Calculated properties

crystal & case & theory & remark & trap energy E_T − E_V for the +2/+1 transition, with respect to the ZnO valence band [eV] & trap energy E_T − E_V for the +2/0 transition, with respect to the ZnO valence band [eV] \\
\hline
an O vacancy near the interface of amorphous Al2O3 on ZnO(11-20) & 5.3 Å into the amorphous Al2O3 from interface 1, at a site bonded to 3 Al & r²SCAN & one site in one model; one charge is only metastable; includes a wider rearrangement of the stack; not converged with the cell's size; a lower structure may be missing; the same calculation in HSE06 missed its lab check & 3.50 & 2.66 \\